First-principles data

1. ScHfZn2 (space group P4/mmm), neutral Zn-on-Hf antisite, 32-atom cell, from the pure elements: PET-OMat-S (machine-learned potential) E_form 0.4 eV